amorphous SiO2 with 4.1 OH per nm², reaction O-[C3H9Si]* + Ru(EtCp)2 → O-Ru(EtCp)* + [C3H9Si]EtCp (Ru(EtCp)2 = bis(ethylcyclopentadienyl)ruthenium) at a full inhibitor layer of (diethylamino)trimethylsilane (bound by SiMe3(NEt2) + H* → SiC3H9* + C4H11N; 2.8 per nm²), 1.45 nm² cell by ωB97M-V//r²SCAN+rVV10 (remark: not checked against measurements; a structure isn't fully relaxed; from a constrained structure, not a true saddle; one patch of a glass that a learned potential made; the slab has a lower form) → transition-state energy (relative to the separated reactants) 2.11 eV, activation barrier (from the adsorbed state) 2.86 eV
clean Ru(0001), reaction Hf(OtBu)4 → Hf(OtBu)3* + OtBu* (Hf(OtBu)4 = tetrakis(tert-butoxo)hafnium) at a full inhibitor layer of 3-hexyne (bound by hexyne → C6H9* + ½ H2; 3.2 per nm²), less one molecule per cell,, simulation cell cross-section 1.57 nm² by r²SCAN+rVV10 (remark: not checked against measurements; from a constrained structure, not a true saddle; the inhibitors move aside, over an unknown barrier) → transition-state energy (relative to the separated reactants) 2.29 eV, activation barrier (from the adsorbed state) 3.18 eV, shift of the transition-state energy by the inhibitor (inhibited less uninhibited surface, each at its best site) 4.73 eV